Crystal  System  Functional  C–Ru–Cp bond angle [°]  Cl–Ru–Cp bond angle [°]
gaseous RuCpCl(CO)2⁺  doublet, cation of: dicarbonylchloro(cyclopentadienyl)ruthenium  ωB97X-D3(BJ)  125  125